First-principles data

| Compound | Symmetry | Theory | Conduction-band effective mass [m0] |
|---|---|---|---|
| Hg2Zn3CdS2Se4 | P1 | DFT (r2SCAN) | 0.09 |